First-principles data

[PBEsol] monoclinic Co2Pd2Ni3 (space group No. 8): polycrystalline longitudinal elastic wave velocity vl = 5.807 km/s, aggregate shear-wave velocity VS = 3.041 km/s, Debye temperature (elastic) = 445.8 K
[MACE-MPA-0 (machine-learned potential)] Ti3MnPt12 (space group Im-3m), on the lattice of MnCr3Pt12: B0 = 266 GPa
[MACE-MPA-0 (machine-learned potential)] tetragonal NbRhAu (space group No. 107): mean atomic volume = 16.8 Å^3/atom
[r²SCAN] monoclinic KH2PO3Se (space group No. 8): d_avg (Se site to first-shell neighbours) = 2.127 Å
[HSE06] monoclinic BaMg2Si2O7 (space group No. 15), (001) biaxial strain, ε = +4.5% (remark: doubtful): computed direct band gap = 6.106 eV, strain energy per atom = 4.244 meV per atom, mean in-plane stress (negative in compression) = 1.342 GPa
[RPA@r2SCAN] monoclinic CoPdTi2 (space group No. 6) (remark: doubtful: it includes the strain energy of another functional's geometry): ΔEf = -0.36 eV per atom
[PET-OMat-S (machine-learned potential)] trigonal BaCaAg2As2 (space group No. 164), ε_[11-20] = -0.75%, uniaxial: strain energy per atom = 0.379 meV per atom, axial stress under uniaxial loading (tensile positive) = -0.640 GPa
[SCAN] TaMo2Si3C6 (space group P3m1) (remark: doubtful: it includes the strain energy of another functional's geometry): ΔEf = 0.15 eV per atom